Compound, System, Functional, Remark, Result
Al(C2H5)3* on Al/Cu-terminated θ-CuAl2(101), -, rev-vdW-DF2, "some starts fell apart, so it may be short-lived", ΔE_ZPE upon adsorption 0.01 eV; adsorbate net charge from Bader charge analysis -0.19 e; adsorption-induced work function change at a coverage of one adsorbate per 1.41 nm² -0.27 eV; highest harmonic vibrational frequency of the adsorbate 2997 cm⁻¹
amorphous InGaZnO_x (In/Ga/Zn molar ratio 4/2/3), "O atom (bonded to 2 In, 1 Ga and 1 Zn; 3.54 Å from the defect) at interstitial H (charge +1; as a hydroxyl; nearest metals In at 2.6 Å, In at 2.7 Å, In at 2.8 Å, In at 2.9 Å and Ga at 3.1 Å)", r²SCAN, "not checked against measurements; a learned potential made the glass; without the cell's charged background, about 0.2 eV higher per unit of positive charge; with the core hole its sign may differ", initial-state oxygen 1s core-electron binding energy minus its mean value in the film without defects 0.33 eV; initial-state O 1s core-level binding energy shift relative to the same atom in the defect-free structure 0.14 eV